Simulation summary

When YSc<sub>2</sub>InN<sub>4</sub> (I4/mmm) (-1% uniaxial deformation along [110]) is calculated with evGW0@r2SCAN (remark: doubtful: the k-points may have missed a band edge, or a crossing of bands), the theoretical band gap E<sub>g</sub> is 1.7 eV.

We ran HSE on Sr<sub>2</sub>As<sub>2</sub>O<sub>2</sub>Te<sub>3</sub> (C2/m) and found that its theoretical band gap E<sub>g</sub> is 0.8 eV.

We ran HSE on Sc2Ni2Pb (Immm) and found that its density of electronic states g(E) within roughly 0.2 eV on either side of the Fermi level is 0.246 states/eV per atom.

When ZrMoPt<sub>4</sub> (Pmmm) is calculated with HISS, the theoretical band gap E<sub>g</sub> is 0.0 eV.

When Ge<sub>3</sub>Si<sub>2</sub>C (I-4m2) ((001) biaxial strain, ε = -0.5%) is calculated with PET-MAD-S 1.6 (machine-learned potential), the cell volume per atom is 18 A^3/atom.

We ran WC on MgRh<sub>5</sub> (R32) and found that its theoretical band gap E<sub>g</sub> is 0.0 eV.

When half-Heusler HfPtGe (F-43m) is calculated with mTASK, the conduction-band effective mass is 0.97 mₑ.

When TaVSi<sub>2</sub>As<sub>2</sub> (P4mm) is calculated with optB88-vdW, the formation energy per atom is -0.4 eV per atom.